compound, space group, case, method, remark, result, measured
TiAu₄, C2/m, "Nb(Ti) defect, 1 out of 6", GGA-PBE, -, substitutional energy 1.35 eV, -
alpha-BeO, -, -, SevenNet-0 (machine-learned potential), -, E_form -2.77 eV atom⁻¹, "formation enthalpy = -609.4 kJ/mol, or -3.158 eV/atom (bromellite, 298.15 K)"
SnSi₂Ge₃, P3m1, "vanadium substituting for tin, 1 out of 4", PET-OMat-S (machine-learned potential), -, substitutional energy 1.33 eV, -
Hf₂ZrTi₂N₅, C2/m, "Nb(Ti) defect, 1 out of 6", r²SCAN, -, a-axis lattice constant 9.935 Å; b 4.448 Å; unit-cell edge length c 7.030 Å; average nearest-neighbor distance at the 6-coordinate dopant site 2.278 Å; atomic volume change ΔΩ/Ω0 0.675 %, -
HfCoSi(110) surface, F4̄3m, 6.1 Å thin film, GGA-PBEsol, -, net magnetization 0.00 Bohr magnetons per atom, -
GaAl₄P₅, Cm, "neutral Va(P) defect (site 2 of 5), supercell size: 30 atoms, reference: pure elements", MACE-MPA-0+D3(BJ) (machine-learned potential), -, defect formation enthalpy ΔHf 2.98 eV, -
RhCuAg₂, Cmmm, -, revTPSS, doubtful: it includes the strain energy of another functional's geometry, E_form 0.20 eV atom⁻¹, -
Ge₇Si₃, Imm2, -, GGA-PBE, -, E_form 0.01 eV atom⁻¹, -
La₂YScO₆, Cm, -, DFT-LDA, -, frequency of the highest optical mode at Γ in the computed cell 582.6 1/cm, -
Ni₃Cd₂Sn₂, C2/m, "In(Sn) defect, with 25% indium", GGA-PBE, -, a-axis lattice constant 12.14 Å; b 4.263 Å; unit-cell edge length c 5.150 Å; average nearest-neighbor distance at the 5-coordinate dopant site 2.704 Å; atomic volume change ΔΩ/Ω0 -0.041 %, -
Heusler TiRu2Al, Fm-3m, -, r²SCAN+rVV10, doubtful, average DOS within approximately ±0.4 eV of the Fermi level 0.714 states/eV per atom, -
Cd₂Hg₂TeSe₃, P3m1, -, MACE-MPA-0 (machine-learned potential), -, average volume per atom 32.2 A^3/atom, -
SnGe₃(112̄0) surface, R3m, 8.3 Å layer with hydrogen surface passivation, GGA-PBEsol, -, "distance between the slab's top and bottom atomic planes, not counting H 6.418 Å; minimum pair distance r_min (H atoms omitted) 2.447 Å", -
YCl₃, C2/m, -, rSCAN, doubtful, me* 1.23 m_e, -
HfTi₂N₃(101̄0) surface, P3̄m1, 10.6 Å thin film, GGA-PBEsol, -, mean nearest-neighbour (NN) spacing 2.043 Å; height difference between the highest and lowest nuclei in the film 9.382 Å; minimum nearest-neighbour distance 1.949 Å, -
BiSbSTe₂, C2/m, -, DFT-LDA, -, average volume per atom 29.9 A^3/atom, -